DFT results

Crystal & Case & Theory & Remark & Common logarithm of the pseudo-unimolecular rate constant in s⁻¹ at 200 °C with the co-reactant at 100 Pa & Common logarithm of the pseudo-unimolecular rate constant in s⁻¹ at 300 °C with the co-reactant at 100 Pa & Common logarithm of the pseudo-unimolecular rate constant in s⁻¹ at 400 °C with the co-reactant at 100 Pa \\
\hline
gas-phase reaction Pt(iPr-amd)2 + H2O → Pt(OH)(iPr-amd) + HiPr-amd & iPr-amd: N,N'-diisopropylacetamidinato & transition-state theory on r2SCAN-D4//PBE0-D3(BJ) & not checked against measurements; the saddle lies below the separated products; the barrier from the reactants' complex may be much higher & -4.5 & -3.4 & -2.7 \\
gas-phase reaction Ti(NEtMe)4 + H2O → Ti(NEtMe)3(OH) + HNEtMe & - & transition-state theory on ωB97M-V//PBE0-D3(BJ) & not checked against measurements; the barrier from the reactants' complex may be much higher & 0.2 & 0.4 & 0.6 \\
the gas-phase reaction Ga(NEtMe)3 + H2O → Ga(NEtMe)2(OH) + HNEtMe & - & transition-state theory on ωB97M-V//PBE0-D3(BJ) & not checked against measurements; the saddle lies below the separated products; the reactants first form a complex; the barrier from the reactants' complex may be much higher & 4.4 & 4.0 & 3.6 \\
gas-phase reaction TiEt4 + H2S → TiEt3(SH) + C2H6 & - & transition-state theory on r2SCAN-D4//PBE0-D3(BJ) & not checked against measurements; the barrier from the reactants' complex may be much higher & -0.8 & -0.4 & -0.2 \\